Q: What does HSE06 on r²SCAN geometries give for a Ga atom (bonded to 5 O at 1.85 to 2.09 Å) in amorphous Ga2O3 (no defects, quench #4) (remark: such values missed their lab check; a learned potential made the glass; the sign means little, as η is near 1)?
A: The NQCC C_Q for Ga-71 is 9.3 MHz.

Task: estimate the LAK on r²SCAN geometries result for an O atom (bonded to 1 In and 2 Ga; 2.74 Å from the defect) at an O vacancy holding one H (charge -1; as H on metal; the missing O was bonded to 3 Ga; nearest metals In at 1.6 Å, Zn at 1.7 Å, In at 2.6 Å, Ga at 2.7 Å and Zn at 3.9 Å) in amorphous indium gallium zinc oxide with an atomic ratio of In:Ga:Zn = 1:2:1 (remark: such values missed their lab check; a learned potential made the glass; metals trap two of the electrons, and in HSE06 such forms are almost never as stable as charge +1).
Answer: ¹⁷O NMR quadrupolar coupling parameter C_Q 4.84 MHz

Task: estimate the B2GP-PLYP-D3(BJ)//ωB97X-D3(BJ) result for the gas-phase ion-pair formation e⁻ + BFBr → BBr⁺ + F⁻ + e⁻ (remark: not checked against measurements).
Answer: Eth (thermochemical, 0 K) 11.69 eV

Task: estimate the rev-vdW-DF2 result for the elementary step MoCl5(ads) + H(ads) → MoCl4(ads) + HCl(ads) on the Si-terminated (110) surface of Mo5Si3 (remark: this method missed its lab check; only an estimate, as no saddle converged; further bonds break past the saddle).
Answer: Ea relative to separately adsorbed reactants 2.24 eV

Task: estimate the scalar-relativistic r²SCAN result for a free pair of neutral iron and selenium atoms (lowest-energy state found, classical scattering from the repulsive branch, Fe incident on Se at rest, as a function of laboratory energy) (remark: not checked against measurements).
Answer: −(1/N)(dE/dx)_n at E = 171 eV 304 eV Å², −(1/N)(dE/dx)_n at E = 512 eV 577 eV Å², −(1/N)(dE/dx)_n at E = 1707 eV 1030 eV Å² and −(1/N)(dE/dx)_n at E = 5121 eV 1540 eV Å²

Q: What does hybrid DFT (HSE06) give for N_i in wurtzite gallium nitride (charge +1, spin 1, about Cs symmetry, nucleus: Ga with 4 N at 1.92 to 1.95 Å, 4.56 Å from the atom with the most spin, mean of 2 alike)?
A: The e²qQ/h for ⁶⁹Ga is -7.16 MHz, the quadrupole asymmetry parameter is 0.24, the N↑ − N↓ in the atom's Voronoi cell is 0.003 electrons, the local s-channel spin population (PAW-sphere projection) is 0.001 electrons, the Np↑ − Np↓ in the atom's PAW sphere is 0.002 electrons and the d-projected spin magnetization within the atom's PAW sphere is 0.001 electrons.

Task: estimate the ωB97M-V without VV10//ωB97X-D3(BJ) result for gaseous Ru(C2H4)(CO)4 (name: tetracarbonyl(ethylene)ruthenium).
Answer: dipole moment 0.84 D

Task: estimate the DFT (PBEsol) result for the Cu vacancy on Al/Cu-terminated θ-CuAl2(101) (top atoms shifted to the lowest form found in the cut's own cell) (remark: not checked against measurements; this form of the face wouldn't be stable in equilibrium).
Answer: effective formation energy at 300 °C relative to the stoichiometric bulk crystal 0.18 eV

Q: What does hybrid DFT (HSE06) give for Sc3Ni2Si3 (Cmcm) (r2SCAN structure, axes a < b < c)?
A: The ⟨vF⟩ is 5.06 ×10⁵ m/s.

Q: What does HISS give for fluorine interstitial (F_i) in amorphous Ga-Zn oxide with Ga:Zn = 1:5 (fluoride site in the -1 state, F bound to 3 Zn (1.98, 2.14, 2.49 Å), EF at the CB edge, vs. ½F2) (remark: a learned potential made the glass; not checked against measurements; one site in one model)?
A: The formation energy of the defect in the -1 charge state is -4.28 eV.

Q: What does r²SCAN-D4//ωB97X-D3(BJ) give for the gas-phase dissociative ionization e⁻ + Zr(MeCp)Me(OMe) → Zr(MeCp)Me + OCH3⁺ (rearranged) + 2 e⁻ (remark: not checked against measurements)?
A: The Eth (thermochemical, 0 K) is 12.34 eV.

Q: What does harmonic transition-state theory on r²SCAN+rVV10//rev-vdW-DF2 give for the elementary step Sc(CH3CH(CH2)CH3)I2* + H* → ScI2* + CH3CH(CH3)CH3* over Al3Sc(111) with mixed Al/Sc termination (remark: the same calculation in rev-vdW-DF2 missed its lab check on barriers; the saddle is only one stage's, and another may be higher; DFT didn't follow the whole path)?
A: The log₁₀(k1/s⁻¹), forward step, per site with θ = 1 for each adsorbed reactant, T = 200 °C is 4.3, the log₁₀(k1/s⁻¹), forward step, per site with θ = 1 for each adsorbed reactant, T = 300 °C is 5.9, the log₁₀(k1/s⁻¹), forward step, per site with θ = 1 for each adsorbed reactant, T = 400 °C is 7.0 and the common logarithm of the rate constant of the back reaction in s⁻¹ per site, at 300 °C and unit coverages is 7.3.

Q: What does rev-vdW-DF2 give for the reaction AlCpI2* → AlCpI* + I* on Al-terminated Al3Ti(110) (remark: this method puts whole depositions too far uphill)?
A: The reaction energy relative to isolated adsorbed species, without coadsorbate interactions is 0.05 eV.

Q: What does rev-vdW-DF2 give for the reaction CH3CO* → CH2CO* + H* on Ir(111) precovered with 7.8 CO per nm² (1.03 nm² cell) (remark: not checked against measurements; the layer rearranges into a higher form than its reference, and a lower one may exist)?
A: The reaction energy relative to isolated adsorbed species, without coadsorbate interactions is 0.62 eV.

Q: What does PBEsol ΔSCF on r²SCAN+rVV10 geometries give for an N atom (in C9H17HfN2; bonded to 2 C and Hf, and to Hf of the surface; one of 2 alike) of the adsorbed product of the step O-H* + HfCp(NMe2)3 → O-Hf(C5H5)(NMe2)2* + HNMe2 on hydroxylated (-111) surface of monoclinic HfO2 with 2.3 terminal and 2.3 bridging OH groups per nm² (at a coverage of 0.76/nm²) (remark: not checked against measurements; the product may have lower forms)?
A: The ΔBE(N 1s) vs. N bonded to 2 C and 1 Hf in HfCp(NMe2)3(g) is 0.03 eV.

Q: What does LAK on r²SCAN geometries give for an H atom (neighbours Zn at 1.74 Å (which has 4 O), Zn at 1.83 Å (4 O), Zn at 1.87 Å (4 O); nearest O at 2.28 and 2.35 Å) at interstitial H (charge 0; as H on metal; nearest metals Zn at 1.7 Å, Zn at 1.8 Å, Zn at 1.9 Å, Zn at 2.8 Å and Zn at 3.5 Å) in amorphous Ga-Zn oxide (Ga:Zn = 1:2) (remark: a learned potential made the glass; the structure isn't a minimum in HSE06; this form is never the stable one in HSE06)?
A: The l = 0 component of the spin population in the atom's PAW augmentation sphere is 0.147 electrons.

Q: What does r²SCAN+rVV10 give for a lone Co ad-atom on Mo(110) (remark: this method missed its lab check on barriers; functionals disagree on its spin)?
A: The hopping barrier along the easiest diffusion direction is 0.387 eV.

Q: What does DFT (PBEsol) give for randomly distributed substitutional Ge on Si sites in WSi2 (tungsten disilicide) (I4/mmm, No. 139) (5.8 defects per 100 lattice sites, i.e. 9% of the Si sublattice)?
A: The density of states at the Fermi level is 0.096 states/(eV atom).

Q: What does HSE06 on r²SCAN geometries give for an O atom (bonded to 2 Ga; to 1 In and 2 Ga without the defect; 2.71 Å from the defect) at an O vacancy holding one H (charge -1; as H on metal; the missing O was bonded to 1 In, 1 Ga and 2 Zn; nearest metals Zn at 2.0 Å, Ga at 2.0 Å, In at 2.1 Å, Zn at 2.3 Å and Zn at 3.4 Å) in amorphous indium gallium zinc oxide with an atomic ratio of In:Ga:Zn = 1:1:2 (remark: such values missed their lab check; a learned potential made the glass; it may ionize in a larger cell; metals trap two of the electrons, and in HSE06 such forms are almost never as stable as charge +1)?
A: The ¹⁷O NMR quadrupolar coupling parameter C_Q is -4.88 MHz.

Q: What does ωB97X-D3(BJ) give for gaseous RhF2(OH)⁻ (doublet, anion of: difluoro(hydroxo)rhodium)?
A: The charge on the Rh atom from Hirshfeld population analysis (HPA) is 0.27 e, the lowest net atomic charge on F from Hirshfeld population analysis is -0.47 e, the maximum F partial atomic charge (Hirshfeld) is -0.43 e, the total Hirshfeld charge on the hydroxido ligand is -0.38 e, the net Hirshfeld spin population at the Rh site is 0.84 and the lowest Hirshfeld spin population on a single F atom is 0.00.

Task: estimate the r²SCAN ΔSCF on r²SCAN+rVV10 geometries result for a surface O atom (bonded to H and 2 Al, and to Hf of the adsorbate; donating 2 H bonds to O; 0.2 Å above the adsorbate-free surface's top heavy atom) beside intact adsorbed Hf(OiPr)4 on hydroxylated alpha-phase Al2O3 (0001) with 15.3 × 10¹⁴ bridging OH groups per cm² (at a coverage of 0.73/nm²) (remark: its lab check passed, but had no case like this).
Answer: O 1s core ionization energy (relative to the vacuum level of the surface with no adsorbate, calibrated using one experimental peak) 536.00 eV, O 1s core-level shift with respect to the substrate line 1.76 eV, initial-state O 1s chemical shift referenced to the substrate signal 1.51 eV and final-state (screening) contribution to the O 1s binding energy shift from the substrate line 0.25 eV

Q: What does DFT (PBEsol) give for IrPdB (Fdd2) (r2SCAN structure, axes c < a < b)?
A: The product of bulk resistivity and electron mean free path for current along a, with constant mean free path is 14.3 ×10⁻¹⁶ Ω m², the ρλ along the b axis at constant λ is 24.8 ×10⁻¹⁶ Ω m², the product of bulk resistivity and electron mean free path for current along c, with constant mean free path is 14.1 ×10⁻¹⁶ Ω m² and the ρ·λ (constant-MFP model, with ρ taken as 3/Tr σ) is 16.5 ×10⁻¹⁶ Ω m².

Q: What does ωB97M-V//ωB97X-D3(BJ) give for the gas-phase dissociation AsH2Cl⁺ → AsH2⁺ + Cl (remark: not checked against measurements)?
A: The energy of dissociation at 0 K is 2.62 eV.

Q: What does r²SCAN+rVV10 give for rutile TiO2 with 2 Ga for Ti and 2 interstitial H in 8 formula units (lowest arrangement found, stress-free, space group P1) (remark: not checked against measurements)?
A: The VBM O fraction is 0.97, the Ti weight at the conduction band minimum (CBM) is 0.90 and the O weight at the conduction band minimum (CBM) is 0.07.